Computed values

According to PBEsol, MnVSi2 [P21] (-2.4% uniaxial strain along [010]) has a magnetic moment of 0.19 μB per atom.
According to PBEsol, rhombohedral La<sub>2</sub>TiScO<sub>6</sub> [R-3, no. 148] has a ρ of 6.168 g/cm3, an average nearest-neighbor distance ⟨d<sub>NN</sub>⟩ of 2.089 Å, a unit cell dimension a of 5.702 Å, a unit cell dimension c of 13.39 Å and an average of the 6 shortest interatomic distances from the Sc site of 2.079 Å.
At the LDA level, tetragonal InSbSe<sub>2</sub> [I4/mcm, no. 140] shows a ρ of 6.586 g/cm3, an average nearest-neighbor distance ⟨d<sub>NN</sub>⟩ of 2.890 Å, a unit cell dimension a of 7.404 Å, a unit cell dimension c of 7.258 Å and an average of the 4 shortest interatomic distances from the Sb site of 2.778 Å.
At the CHGNet 0.3.0 (machine-learned potential) level, trigonal MgZn<sub>2</sub>O<sub>3</sub> [P3m1, no. 156] (-3% biaxial strain in the (0001) plane, other dimensions held) (remark: without LO-TO splitting) shows a highest optical phonon frequency at Γ of 600 cm^-1.
At the PBE level, tetragonal ZrGeO<sub>4</sub> [P-4m2, no. 115] shows an electron effective mass m* of 0.26 m₀.
According to PBE+D3(BJ), trigonal NbW<sub>2</sub>MoSe<sub>8</sub> [P3m1, no. 156] has a DOS within ~0.4 eV of E<sub>F</sub> of 0.218 states/eV per atom.
At the PBE level, tetragonal CuIn<sub>4</sub> [I4/mmm, no. 139] (-1.5% uniaxial strain along [100]) shows an average volume per atom of 23.6 Å3/atom.
At the HSE03 level, trigonal In<sub>3</sub>GaTe<sub>2</sub>Se<sub>2</sub> [P3m1, no. 156] shows a computed smallest direct gap of 0.667 eV.